DFT results

Ge diffusion in bulk fcc Ir by PBEsol (remark: the same calculation in r2SCAN missed its lab check) -> diffusion barrier of the Ge_IrV_Ir pair 2.32 eV